Calculated properties

C4FeTb2 (Ibam, no. 72) by r²SCAN → avg. on-site spring constant k of Tb 175 N/m, avg. on-site spring constant k of Fe 313 N/m, avg. on-site spring constant k of C 333 N/m
B2 YIn (Pm-3m) by r²SCAN → avg. on-site spring constant k of Y 85 N/m, avg. on-site spring constant k of In 69 N/m